## barium calcium fluoride (Ba2CaF6) (No. 71)
WC results
cell volume per atom: 17.4 A^3/atom

## strontium magnesium hydride (SrMg2H6) (No. 123), at 16 GPa
MACE-MPA-0 (machine-learned potential) results
cell volume per atom: 10.1 A^3/atom

## titanium palladium nickel germanide (TiPdNi2Ge2) (No. 99)
DFT-PBEsol results
cell volume per atom: 13.6 A^3/atom

## barium zirconium tin oxide (Ba3Zr2SnO9) (No. 164)
PET-OMAD-S (machine-learned potential) results
cell volume per atom: 14.4 A^3/atom

## ordered Cd0.6Zn0.4Te (No. 44)
DFT-r2SCAN results
cell volume per atom: 32.4 A^3/atom

## Rh6As3P (Fmm2)
DFT-PBEsol results
cell volume per atom: 14.8 A^3/atom

## ordered Mg0.5Zn0.5O (No. 59), at 8 GPa
rigid-ion Morse (force field) results
cell volume per atom: 8.9 A^3/atom

## MgSe2Te2Zn3 (No. 156), at 2 GPa
DFT-PBEsol results
cell volume per atom: 25.3 A^3/atom

## radium zirconium tin oxide (Ra2ZrSnO6) (No. 225)
DFT-r2SCAN results
cell volume per atom: 14.9 A^3/atom

## CN (No. 58), +1% uniaxial strain along [010]
optB88-vdW results
cell volume per atom: 6.3 A^3/atom

## antiperovskite AlCGd3, -2.4% biaxial strain in the (001) plane
DFT-HSE06 results
cell volume per atom: 23.4 A^3/atom

## aluminum gallium telluride (AlGaTe5) (No. 82)
PBEsol+D3(BJ)-ATM results
cell volume per atom: 28.2 A^3/atom